DFT results

Compound; Symmetry; Case; Theory; Result
CO2 (carbon dioxide); P42/mnm; under 2 GPa; PBEsol+D3(BJ)-ATM; lowest zone-center optical phonon frequency (negative if imaginary) 119.6 cm⁻¹
C22H14N2O2S; C2/c; under biaxial strain of -0.8% in the (100) plane; PBE0-1/3; calculated minimum vertical band gap 3.853 eV
CaPdSnGe; R3m; -; PET-MAD-S 1.6 (machine-learned potential); "isotropic shear modulus μ (Hill approximation) 12.11 GPa; VRH Young's modulus 34.10 GPa; single-crystal elastic constant C11 92.22 GPa; single-crystal elastic constant C12 66.35 GPa; single-crystal elastic constant C13 48.48 GPa; single-crystal elastic constant C33 63.83 GPa"
zirconium palladium silicide (ZrPdSi); P63mc; -; DFT-r2SCAN; "lattice parameter a 4.222 Å; c 6.642 Å; mass per unit volume 7.310 g cm⁻³; ⟨dNN⟩ 2.587 Å"